First-principles data

With rev-vdW-DF2, we obtain for a cadmium substitutional on tin in ZnSnSb2 (space group I-42d, tetragonal) (1 out of 8) (remark: doubtful: it includes the strain energy of another functional's geometry) an energy of substitution of 0.50 eV.
Calculations on the neutral fluorine vacancy (6-fold site) in LaF2I (space group R-3m, rhombohedral) (32-atom supercell) with r2SCAN+D3(BJ) yield a total spin moment per cell of 1 μB and a largest local spin magnetic moment μ_spin of 0.096 μB.
Calculations on the (10-10) surface plane of Mg2Tl (space group P-62m, hexagonal) (7.0 Å thick film) with DFT-LDA (remark: doubtful) yield a mean density of states in a window of roughly ±0.2 eV centred on E_F of 0.291 states/eV per atom.
Calculations on LaIrZn (space group P-6m2) with r2SCAN meta-GGA yield a mean density of states in a window of roughly ±0.2 eV centred on E_F of 0.449 states/eV per atom and a Fermi velocity averaged over the Fermi surface of 4.416 10⁵ m/s.
With DFT (PBEsol), we obtain for a scandium substitutional on strontium in SrCa2LaIr (space group P4/mmm, tetragonal) (25% Sc substitution) a mean density of states in a window of roughly ±0.4 eV centred on E_F of 0.839 states/eV per atom.
Calculations on the (001) surface plane of ZrSi2O6 (space group C2/c, monoclinic) (10.2 Å thick film) with r2SCAN+rVV10 yield a surface energy per unit area of 1.71 J m-2.
With DFT-LDA, we obtain for Y substituting for Sr in SrAuP (space group P213) (1 in 8) (remark: doubtful: it includes the strain energy of another functional's geometry) an energy of substitution of 0.29 eV.
With HLE17, we obtain for a copper substitutional on magnesium in KMg4Sb3 (space group P4/mmm, tetragonal) (1 out of 16) (remark: doubtful) a total spin moment per cell of 0.250 μB and a largest local spin magnetic moment μ_spin of 0.049 μB.
Calculations on Co2ZnB (space group P21/m, monoclinic) with r2SCAN meta-GGA yield a lattice parameter a of 2.661 Å, a cell length b of 5.263 Å, a c of 5.752 Å, a density ρ of 8.223 g/cm³, a ⟨d_NN⟩ of 2.086 Å and an average distance from Co to its 3 nearest neighbors of 1.994 Å.
Calculations on the (001) surface plane of Y2Ta2C3 (space group C2/m, monoclinic) (5.4 Å thick film) with r2SCAN+D3(BJ) (remark: doubtful: it includes the strain energy of another functional's geometry) yield a surface energy per unit area of 2.25 J m-2.
Calculations on MoSe2 (space group Pa-3) with r2SCAN meta-GGA yield a formation energy from the elements of -0.35 eV atom⁻¹. As measured, MoSe2 (P63/mmc) has a formation enthalpy of -234.4 kJ/mol (298 K, fluorine combustion calorimetry).
With DFT-LDA, we obtain for YAu5 (space group F-43m, cubic) a mean density of states in a window of roughly ±0.4 eV centred on E_F of 0.482 states/eV per atom.
Calculations on a sulfur substitutional on oxygen (site 3 of 3) in double perovskite Sr2InSbO6 (1 out of 24) with DFT-LDA (remark: doubtful: it includes the strain energy of another functional's geometry) yield an energy of substitution of 3.97 eV.
With DFT (PBEsol), we obtain for the neutral lead vacancy (site 2 of 3) in Pb6S5Te (space group P-3m1, trigonal) (36-atom supercell) (remark: doubtful) a total spin moment per cell of 0.396 μB and a largest local spin magnetic moment μ_spin of 0.017 μB.
With DFT (PBEsol), we obtain for InGaNAs (space group Cm, monoclinic) a mean density of states in a window of roughly ±0.2 eV centred on E_F of 0.146 states/eV per atom, a Voigt–Reuss–Hill shear modulus of 30.34 GPa, a Hill Young's modulus E_H of 81.67 GPa, a VRH Poisson's ratio of 0.346, an estimated Vickers hardness (empirical correlation) of 4.582 GPa and a v_L (polycrystal) of 4.600 km s⁻¹.
With HSEsol, we obtain for the (100) surface plane of In3GaAl2N6 (space group C2, monoclinic) (5.0 Å thick film) an electron affinity χ of 3.99 eV.